First-principles data

Formula	Space group	Theory	Electron density of states mass [m_e]	Effective density of conduction states at 300 K [per cm³]	Distance to the next conduction band of its spin [eV]	Hole mass [m_e]	Hole density of states mass [m_e]	Effective density of valence states at 300 K [per cm³]
tetragonal RbNa₂MnS₄	No. 121	r2SCAN+rVV10	3.6	1.7e+20	0.09	8.2	12	9.9e+20